Computed values

Task: estimate the r²SCAN result for Be1 H3 Li1 (C2).
Answer: net spin moment 0.00 Bohr magnetons per atom